crystal; space group; theory; result
CaPtIn; Pnma; DFT (r2SCAN); "electrons per atom (filled shells, Pt 5d) 9.3; band centre from the Fermi level (filled shells, Pt 5d) -3.11 eV; electrons per atom (filled shells, In 5s) 1.4; band centre from the Fermi level (filled shells, In 5s) -5.75 eV; electrons per atom (filled shells, In 5p) 2.4; band centre from the Fermi level (filled shells, In 5p) -2.84 eV"
Ni2RhTe4; Imma; DFT (r2SCAN); "electrons per atom (filled shells, Ni 3d) 8.9; band centre from the Fermi level (filled shells, Ni 3d) -2.19 eV; electrons per atom (filled shells, Rh 4d) 8.3; band centre from the Fermi level (filled shells, Rh 4d) -2.96 eV; electrons per atom (filled shells, Te 5s) 1.8; band centre from the Fermi level (filled shells, Te 5s) -11.97 eV"